First-principles data

compound & system & functional & remark & segregation energy E$_{seg}$ (zero: solute substituting in bulk WSi$_2$, negative: bound) [eV] \\
\hline
As on the Si site at the coincidence interface between tetragonal WSi$_2$(110) and N-terminated TiN(111) & solute at the most compressed of the Si sites, 0.71 nm² of interface per solute, matching 4:9 surface unit cells, rotated 0.2°, TiN at 1.2% and 0.4% strain & DFT-r2SCAN & not checked against measurements; an idealized interface, with no sites tried inside the TiN; the solute relaxes over 1 Å off that site & 0.98 \\
As substituting for Si at the coincidence interface of tetragonal WSi2(110) with Ta-terminated WC-type TaN(0001) & substituting on the most open Si site, one solute atom per 0.71 nm², matched at 4:9 surface cells, rotated by 0.2°, TaN strained by 3.1% and 2.3% & DFT-r2SCAN & not checked against measurements; an idealized interface, with no sites tried inside the TaN & -0.19 \\
P substituting for W at the coincidence interface of tetragonal WSi2(110) with Si-terminated 3C-SiC(111) & solute substitution for W at a distance of 3.5 Å from the interface plane, one solute per 0.71 nm², 4:9 surface-cell coincidence, 0.2° rotation, strain on SiC -1.7% and -2.5% & DFT-r2SCAN & not checked against measurements; an idealized interface, with no sites tried inside the SiC & -1.44 \\
C11b WSi$_2$ with Sb substituted on Si sites at the (112)[1$\bar{1}$0] symmetric tilt grain boundary & replacing Si at the most open boundary site, coverage of one solute atom per 0.82 nm² & DFT-r2SCAN & not checked against measurements & -0.88 \\